Calculated properties

missing nitrogen atom with 2 added hydrogen atoms near the Si(001)/Si3N4 interface, 0.3 Å into the a-Si3N4 from interface 1
functional: r2SCAN meta-GGA
remark: one site in one model; this method missed its lab check
N-H bond length, charge state +1: 1.012 angstrom
ωe of the N-H stretch, charge state +1: 3473 cm^-1
anharmonic N–H stretching frequency, charge state +1: 3300 cm^-1
harmonic ν(N-D) at q = +1: 2538 cm^-1
anharmonic N-D LVM wavenumber, q = +1: 2445 cm^-1

interstitial O near the SiO2/Si(111) interface, 2.5 Å into the Si from interface 2, bonded to 2 Si at charge 0
functional: HISS
remark: one site in one model; shallow levels aren't counted
stable charge q for EV ≤ EF ≤ EC of Si: 0.00 e

reaction Pt(CH3)2(CO)2(g) + 2 (CH3)2NNH2(g) → Pt(s) + 2 CH3NCH2(g) + 2 HCN(g) + 2 CO(g) + 5 H2(g)
functional: ωB97M-V with measured sublimation enthalpies
remark: this method missed its lab check
enthalpy of reaction at 298 K: 2.91 eV

bare In0.5Ga0.5As(110), recoil ejection of Ga from the surface, kick along the outward normal to the Ga atom, which has 3 Ga-As bonds to the surface and lies 0.84 Å below the highest atom, 1.46 nm² cell at 0 K, one trajectory after a recoil of 6.373 eV
functional: r²SCAN molecular dynamics
Ga height change z(113.87 fs) − z(0): 3.51 angstrom
Ga height change z(139.46 fs) − z(0): 4.04 angstrom
Ga height change z(169.72 fs) − z(0): 4.57 angstrom
Ga height change z(198.54 fs) − z(0): 5.01 angstrom

α-cristobalite SiO2(101) with an F coverage of 4.9 nm⁻², ligand transfer F* + Ga(NMe2)3 → NMe2* + GaF(NMe2)2, which hands NMe2 to a top Si atom (originally bonded to 3 O and 1 F), 1.63 nm² slab cell
functional: HSE06-D3(BJ)//r²SCAN+rVV10
remark: not checked against measurements
binding energy of the reactant on the surface before reaction (negative if bound): -0.61 eV
overall reaction energy, separated reactants to separated products: -0.11 eV
ΔE from separated reactants to adsorbed products, prior to desorption: -0.80 eV
E_des(product): 0.68 eV

amorphous In-Ga oxide (In:Ga = 1:2), In atom (bonded to 6 O; to 5 O without the defect; 2.85 Å from the defect) at an O vacancy (charge +2; the missing O was bonded to 3 In and 1 Ga; nearest metals In at 2.3 Å, In at 2.3 Å, Ga at 2.5 Å, In at 2.9 Å and Ga at 3.6 Å)
functional: LAK on r²SCAN geometries
remark: such values missed their lab check, which had only other elements; a learned potential made the glass; includes a lasting rearrangement of the glass
¹¹⁵In NMR quadrupolar coupling parameter C_Q: 223 MHz

Zr(CH2)(CH3)* → Zr(CH3)* + CH2* step on Al-terminated D0₂₃ ZrAl3(110)
functional: rev-vdW-DF2
remark: the saddle has no imaginary mode on a rigid slab
Zr-C separation at the saddle point for the dissociating bond: 2.97 angstrom
net atomic Bader charges summed over the adsorbate in the transition state: -1.31 e
zero-point energy correction to the forward activation energy: 0.01 eV

C2H6 on hydroxylated bixbyite In2O3(111) with 3.4 bridging OH per nm², adsorbed as the whole molecule, 0.56 per square nanometre
functional: r²SCAN+rVV10
min. nonbonded d(H···In), H in adsorbate, In in surface: 2.71 angstrom
maximum adsorption-induced C–H bond length change: 0.005 angstrom
largest-magnitude change in C-C bond length on adsorption (signed): 0.000 angstrom

the second transition state in the aqueous cleavage of the Si-As bond of SiH2(OH)-AsH2 (a cluster model of arsenic-doped silicon) by F⁻ with NH4⁺, 3 further explicit waters, etchant at 1 mol/L, its parts already together, associative path; at this point: Si-As breaks
functional: B3LYP-D4/C-PCM
Si(central)–As(leaving) bond length: 3.111 angstrom
magnitude of the imaginary frequency ν‡: 60 cm^-1

gaseous Cd2(C12H28NP2Se2)2(Me)2 in the saturated vapor over solid Cd2(C12H28NP2Se2)2(Me)2 (C12H28NP2Se2 has SMILES CC(C)P(=[Se])(N=P([Se-])(C(C)C)C(C)C)C(C)C), molecular solid crystallizing in P-1, primitive cell containing 1 formula unit
functional: PBE0-D4//rev-vdW-DF2
remark: the same calculation in rev-vdW-DF2 missed its lab check on differences between like compounds; melting and decomposition are ignored; this method overstates metal-organics' vapor pressures, on average over tenfold
mole fraction at the temperature giving a vapor pressure of 1 Torr: 6.3e-07

HfZrO4 in Pc, La on Zr's site next to N on O's site, polar orthorhombic phase, Hf and Zr in alternate (001) planes, charge +2, at a 3-fold site of O, C1 symmetry, atom: the defect's N, with 2 O, 2 Hf and 1 La as neighbours
functional: r2SCAN meta-GGA
ωE (stiffest axis, all other atoms clamped): 806 cm^-1
Einstein wavenumber along the intermediate principal axis (all other atoms fixed): 569 cm^-1
Einstein wavenumber along the softest principal axis (all other atoms fixed): 546 cm^-1

bare Si0.5Ge0.5(100) with buckled dimers (p(2×2)), etch step SF6(g) → 2 F (each on 1 Si) + SF4 (on 1 Ge), where the SF4 is held only through its F, with no bond from its S to the surface (SF6 breaking its S-F bond), A_cell = 1.22 nm²
functional: HSE06-D3(BJ)//r²SCAN+rVV10
remark: not checked against measurements; one random arrangement of the alloy
initial-state adsorption energy Ead (negative for binding): -0.28 eV
product energy relative to the separated reactants: -4.55 eV

O-substituted AlN (P63mc, N-site dopant fraction 6.25%, dopant concentration 3.0×10²¹ cm⁻³), neutral dopants arranged periodically, fixed undoped r2SCAN cell, without spin-orbit interaction
functional: LAK on r²SCAN geometries
remark: not checked against measurements
electron Fermi energy (EF − Ec) from the unperturbed host band structure at the same carrier concentration: 0.998 eV
rigid-band density of states at the Fermi level of the undoped host at the same electron concentration: 1.4e+22 per eV per cm³

HfO2 with the monoclinic P21/c structure, Tm acceptors on 12.5% of the cation sublattice, O-site vacancies (3.12%) providing charge compensation, unstressed, disorder represented by a single Hf28Tm4O62 quasirandom cell
functional: DFT (PBEsol)
remark: not checked against measurements
total energy relative to the ferroelectric orthorhombic phase (Pca21): -35.6 meV per formula unit

an extra Si atom in amorphous Ir45Ta55, relaxed from the largest voids, mean over sites
functional: r2SCAN meta-GGA
remark: a learned potential made the glass
electrons lost by Si at its resting site (Bader analysis): 0.13 e
Si Bader volume at the local minimum: 12.4 Å^3
local moment on the Si atom at its resting site: 0 μ_B
nearest-neighbor distance of Si in the relaxed structure: 2.37 angstrom

gaseous ZnEt(NEt2), name: (diethylamido)(ethyl)zinc
functional: G0W0@ωB97X-D3(BJ)//ωB97X-D3(BJ)
remark: not checked against measurements
ionization energy of occupied level 14, counted from the highest, degenerate levels grouped: 15.8 eV
ionization energy of occupied level 15, counted from the highest, degenerate levels grouped: 16.4 eV
ionization energy of occupied level 16, counted from the highest, degenerate levels grouped: 16.4 eV
ionization energy of occupied level 17, counted from the highest, degenerate levels grouped: 19.2 eV
ionization energy of occupied level 18, counted from the highest, degenerate levels grouped: 19.9 eV
ionization energy of occupied level 19, counted from the highest, degenerate levels grouped: 20.1 eV